Tc₂V₃F₁₅ [P1] by r2SCAN+U -> maximum local magnetic moment 2.07 Bohr magnetons, μ0M 0.08 T, absolute spin polarisation at the Fermi level 100 %
Ga₆Mn₆Zr [Amm2] by r2SCAN meta-GGA -> maximum local magnetic moment 3.28 Bohr magnetons, μ0M 0.00 T, absolute spin polarisation at the Fermi level 0.0 %
Ir₅FeMn₃Sc [I4₁md] by DFT (PBE) -> maximum local magnetic moment 2.97 Bohr magnetons, μ0M 0.00 T, absolute spin polarisation at the Fermi level 0.0 %
UAu2Be2 [Fmmm] by DFT (PBE) -> maximum local magnetic moment 2.26 Bohr magnetons, μ0M 0.00 T, absolute spin polarisation at the Fermi level 0.0 %, magnetic energy difference ΔE = E_other − EFM (lowest-energy other order) -38 meV per magnetic atom